Computed values

Formula & Case & Functional & Remark & Result \\
\hline
the aqueous cleavage of the Ge-N bond of Ge(OH)3-NH2 (a cluster model of the oxidised surface of a nitride of Ge) by acid hydrolysis with H3O⁺ & 3 further explicit waters, etchant at 1 mol/L, associative path & LC-ωPBE-D3(BJ)/SMD//B3LYP-D4 & this method missed its lab check; the change with temperature is unreliable & log10 of the pseudo-first-order Eyring rate constant per bond in s⁻¹ at 80 °C and 1 mol/L etchant 5.8; log10 of the pseudo-first-order Eyring rate constant per bond in s⁻¹ at 160 °C and 1 mol/L etchant 6.4 \\
aqueous cleavage of the Si-O bond of SiF3-OPO(OH)2 (a cluster model of phosphosilicate glass) by water (helped by H3PO4) & extra explicit waters: 3, etchant: 1 M, mechanism: associative & LC-ωPBE-D3(BJ)/SMD//B3LYP-D4 & this method missed its lab check; the change with temperature is unreliable & log10 of the pseudo-first-order Eyring rate constant per bond in s⁻¹ at 80 °C and 1 mol/L etchant 8.5; log10 of the pseudo-first-order Eyring rate constant per bond in s⁻¹ at 160 °C and 1 mol/L etchant 9.1 \\
reaction of H$_{3}$PO$_{4}$ with Ti(OH)$_{3}$–OTi(OH)$_{3}$ (model compound for TiO$_{2}$) that cleaves the Ti–O linkage in aqueous solution & 1 M etchant, 3 more waters treated explicitly, bond from the metal to the incoming group forms first & r2SCAN-D4/SMD//B3LYP-D4 & this method missed its lab check; the change with temperature is unreliable; rough, as its top isn't a saddle; B3LYP-D4 and ωB97M-V disagree, so the saddle may be misplaced; the metal has fewer neighbors than in many solids, so may react far more easily than its film; the metal may hold too few waters; ωB97M-V's barriers on metals are below measured ones; forms with a further bridge, which can be much lower, were left out & log10 of the pseudo-first-order Eyring rate constant per bond in s⁻¹ at 80 °C and 1 mol/L etchant 6.2; log10 of the pseudo-first-order Eyring rate constant per bond in s⁻¹ at 160 °C and 1 mol/L etchant 7.6 \\
aqueous cleavage of the Si-O bond of Si(CH2NH2)(OH)2-OSiH3 (a cluster model of a low-k film or a silane's monolayer) by OH⁻ & extra explicit waters: 3, etchant: 1 M, mechanism: associative & ωB97M-V/C-PCM//B3LYP-D4 & this method missed its lab check; the change with temperature is unreliable & log10 of the pseudo-first-order Eyring rate constant per bond in s⁻¹ at 80 °C and 1 mol/L etchant 4.1 \\
the aqueous cleavage of the Si-N bond of SiH(NH2)2-NHSiH3 (a cluster model of hydrogen-rich nitride or polysilazane) by H3PO4 & 3 further explicit waters, etchant at 1 mol/L, associative path & LC-ωPBE-D3(BJ)/SMD//B3LYP-D4 & this method missed its lab check; the change with temperature is unreliable; probably overstates the barrier, as another protonated group would leave first; ωB97M-V's Si-N barriers are far below those from measured etch rates & log10 of the pseudo-first-order Eyring rate constant per bond in s⁻¹ at 80 °C and 1 mol/L etchant 9.4; log10 of the pseudo-first-order Eyring rate constant per bond in s⁻¹ at 160 °C and 1 mol/L etchant 9.4 \\
Ge-O bond breaking by HF(aq) plus H$_{3}$O⁺(aq) in SiGe modeled as a GeH$_{2}$(SiH$_{3}$)-OH cluster & 3 extra explicit H2O, [preassociated etchant] = 1 M, associative mechanism & LC-ωPBE-D3(BJ)/SMD//B3LYP-D4 & this method missed its lab check; the change with temperature is unreliable; rough, as its top isn't a saddle & log10 of the pseudo-first-order Eyring rate constant per bond in s⁻¹ at 80 °C and 1 mol/L preassociated etchant 7.4 \\
F⁻-induced scission of the Ge-H bond of GeH(GeH$_{3}$)$_{2}$-H (a Ge model cluster) in water & 1 further explicit water, etchant at 1 mol/L, direct path with no adduct & LC-ωPBE-D3(BJ)/SMD//B3LYP-D4 & this method missed its lab check; the change with temperature is unreliable; with so few waters the separated reactants lie too high, so the etchant seems too reactive; ωB97M-V's barriers for Ge and SiGe are far above those from measured etch rates & log10 of the pseudo-first-order Eyring rate constant per bond in s⁻¹ at 80 °C and 1 mol/L etchant -11.6 \\
attack of aqueous HF on Si(SiH$_{3}$)$_{2}$(OH)–H (molecular model of Si) with Si–H bond rupture & extra explicit waters: 3, etchant: 1 M, mechanism: associative & PBE0-D3(BJ)/SMD//B3LYP-D4 & this method missed its lab check; the change with temperature is unreliable & log10 of the pseudo-first-order Eyring rate constant per bond in s⁻¹ at 80 °C and 1 mol/L etchant 2.1 \\
H$_{3}$PO$_{4}$-promoted aqueous-phase hydrolysis of the Si-Ge linkage in the Si(GeH$_{3}$)(OH)$_{2}$-GeH$_{3}$ cluster representing SiGe & extra explicit waters: 3, etchant: 1 M, mechanism: associative & PBE0-D3(BJ)/SMD//B3LYP-D4 & this method missed its lab check; the change with temperature is unreliable; ωB97M-V's barriers for Ge and SiGe are far above those from measured etch rates & log10 of the pseudo-first-order Eyring rate constant per bond in s⁻¹ at 80 °C and 1 mol/L etchant -0.8; log10 of the pseudo-first-order Eyring rate constant per bond in s⁻¹ at 160 °C and 1 mol/L etchant -0.3 \\
the aqueous cleavage of the Si-B bond of Si(OH)3-BH3⁻ (a cluster model of boron-doped silicon) by HF2⁻ & 3 further explicit waters, etchant at 1 mol/L, direct path with no adduct & LC-ωPBE-D3(BJ)/SMD//B3LYP-D4 & this method missed its lab check; the change with temperature is unreliable; continuum solvation is poor at so high a charge & log10 of the pseudo-first-order Eyring rate constant per bond in s⁻¹ at 80 °C and 1 mol/L etchant -4.2 \\
aqueous-phase rupture of the Si–O linkage in Si(OSiH$_{3}$)$_{2}$F-OSiH$_{3}$, a cluster mimicking SiO$_{2}$, by a pair of HF molecules & 3 extra explicit H2O, [preassociated etchant] = 1 M, associative mechanism & r2SCAN-D4/SMD//B3LYP-D4 & this method missed its lab check; the change with temperature is unreliable & log10 of the pseudo-first-order Eyring rate constant per bond in s⁻¹ at 80 °C and 1 mol/L preassociated etchant 2.7 \\
Si–O bond cleavage in SiH$_{2}$(OH)–OSiH$_{3}$ (hydrogen silsesquioxane cluster model) by HF with H$_{3}$O⁺ in aqueous solution & 3 extra explicit H2O, [preassociated etchant] = 1 M, associative mechanism & DLPNO-CCSD(T)/CBS//B3LYP-D4 plus ωB97M-V/SMD solvation & this method missed its lab check; the change with temperature is unreliable & log10 of the pseudo-first-order Eyring rate constant per bond in s⁻¹ at 80 °C and 1 mol/L preassociated etchant 1.4 \\
aqueous reaction SiF$_{3}$-CH$_{3}$ + H2O (Si–C cleavage, low-k organosilicate cluster model) & no further explicit waters, etchant at 1 mol/L, direct path with no adduct & ωB97M-V/C-PCM//B3LYP-D4 & this method missed its lab check; the change with temperature is unreliable & log10 of the per-bond transition state theory rate in s⁻¹ at 80 °C in pure H2O -16.8; log10 of the per-bond transition state theory rate in s⁻¹ at 160 °C in pure H2O -12.2 \\
the aqueous cleavage of the Si-O bond of Si(OSiH3)F2-OSiH3 (a cluster model of SiO2) by NH2O⁻ & 3 further explicit waters, etchant at 1 mol/L, associative path & ωB97M-V/C-PCM//B3LYP-D4 & this method missed its lab check; the change with temperature is unreliable & log10 of the pseudo-first-order Eyring rate constant per bond in s⁻¹ at 80 °C and 1 mol/L etchant 1.4 \\
aqueous cleavage of the Si-O bond of Si(OPO(OH)2)(OSiH3)2-OSiH3 (a cluster model of SiO2) by acid hydrolysis with H3O⁺ & extra explicit waters: 3, etchant: 1 M, mechanism: associative & ωB97M-V/C-PCM//B3LYP-D4 & this method missed its lab check; the change with temperature is unreliable; probably too high, as the hydronium must stay beside the bond & log10 of the pseudo-first-order Eyring rate constant per bond in s⁻¹ at 80 °C and 1 mol/L etchant 0.8; log10 of the pseudo-first-order Eyring rate constant per bond in s⁻¹ at 160 °C and 1 mol/L etchant 0.8 \\
aqueous-phase scission of the silicon–oxygen bond in Si(OH)$_{2}$F-OSi(OH)$_{3}$ (a molecular model for SiO$_{2}$) by the F⁻ ion & extra explicit waters: 3, etchant: 1 M, mechanism: associative & ωB97M-V/C-PCM//B3LYP-D4 & this method missed its lab check; the change with temperature is unreliable & log10 of the pseudo-first-order Eyring rate constant per bond in s⁻¹ at 80 °C and 1 mol/L etchant 3.9 \\
the aqueous cleavage of the Si-N bond of Si(OPO(OH)2)(OH)2-NHSiH3 (a cluster model of nitride in phosphoric acid) by H3PO4 & 3 further explicit waters, etchant at 1 mol/L, associative path & r2SCAN-D4/SMD//B3LYP-D4 & this method missed its lab check; the change with temperature is unreliable; ωB97M-V's Si-N barriers are far below those from measured etch rates & log10 of the pseudo-first-order Eyring rate constant per bond in s⁻¹ at 80 °C and 1 mol/L etchant 9.0; log10 of the pseudo-first-order Eyring rate constant per bond in s⁻¹ at 160 °C and 1 mol/L etchant 9.7 \\
the aqueous cleavage of the Si-N bond of Si(NHSiH3)2F-NHSiH3 (a cluster model of silicon nitride) by F⁻ & 3 further explicit waters, etchant at 1 mol/L, associative path & DLPNO-CCSD(T)/CBS//B3LYP-D4 plus ωB97M-V/SMD solvation & this method missed its lab check; the change with temperature is unreliable; ωB97M-V's Si-N barriers are far below those from measured etch rates & log10 of the pseudo-first-order Eyring rate constant per bond in s⁻¹ at 80 °C and 1 mol/L etchant -2.1 \\
aqueous cleavage of the Si-H bond of Si(SiH3)(CH3)(OH)-H (a cluster model of silicon with carbon) by water & neat H₂O, associative path, 3 added explicit H₂O & LC-ωPBE-D3(BJ)/SMD//B3LYP-D4 & this method missed its lab check; the change with temperature is unreliable & log10 of the per-bond transition state theory rate in s⁻¹ at 80 °C in pure H2O -6.2; log10 of the per-bond transition state theory rate in s⁻¹ at 160 °C in pure H2O -4.3 \\
wet-etch reaction in which HF in water breaks the Si-Si bond of silicon modeled as a Si(OH)$_{3}$-SiH$_{3}$ cluster & extra explicit waters: 6, etchant: 1 M, mechanism: associative & LC-ωPBE-D3(BJ)/SMD//B3LYP-D4 & this method missed its lab check; the change with temperature is unreliable & log10 of the pseudo-first-order Eyring rate constant per bond in s⁻¹ at 80 °C and 1 mol/L etchant -2.5 \\
wet-etch reaction in which HF in water breaks the Si-Si bond of silicon modeled as a SiH$_{2}$(OH)-SiH(SiH$_{3}$)$_{2}$ cluster & extra explicit waters: 3, etchant: 1 M, mechanism: associative & ωB97M-V/C-PCM//B3LYP-D4 & this method missed its lab check; the change with temperature is unreliable & log10 of the pseudo-first-order Eyring rate constant per bond in s⁻¹ at 80 °C and 1 mol/L etchant 0.0 \\
Ge–H oxidation reaction between the germanium model cluster Ge(GeH$_{3}$)$_{2}$F-H and H$_{2}$O$_{2}$ in water & 3 extra explicit H2O, [etchant] = 1 M, multistep oxidation pathway & ωB97M-V/C-PCM//B3LYP-D4 & this method missed its lab check; the change with temperature is unreliable; probably too high, as this functional overestimates saddles with a long O-O bond; ωB97M-V's barriers for Ge and SiGe are far above those from measured etch rates & log10 of the pseudo-first-order Eyring rate constant per bond in s⁻¹ at 80 °C and 1 mol/L etchant -11.3 \\
the aqueous cleavage of the Si-O bond of Si(OH)2F-OSi(OH)3 (a cluster model of SiO2) by H3PO4 & 3 further explicit waters, etchant at 1 mol/L, associative path & LC-ωPBE-D3(BJ)/SMD//B3LYP-D4 & this method missed its lab check; the change with temperature is unreliable & log10 of the pseudo-first-order Eyring rate constant per bond in s⁻¹ at 80 °C and 1 mol/L etchant 2.6; log10 of the pseudo-first-order Eyring rate constant per bond in s⁻¹ at 160 °C and 1 mol/L etchant 2.2 \\
H$_{3}$PO$_{4}$-assisted hydrolysis of the Si–N bond in the silicon nitride cluster model Si(OH)$_{2}$F-NHSiH$_{3}$ in aqueous solution & extra explicit waters: 3, etchant: 1 M, mechanism: associative & r2SCAN-D4/SMD//B3LYP-D4 & this method missed its lab check; the change with temperature is unreliable; ωB97M-V's Si-N barriers are far below those from measured etch rates & log10 of the pseudo-first-order Eyring rate constant per bond in s⁻¹ at 80 °C and 1 mol/L etchant 6.5; log10 of the pseudo-first-order Eyring rate constant per bond in s⁻¹ at 160 °C and 1 mol/L etchant 5.8 \\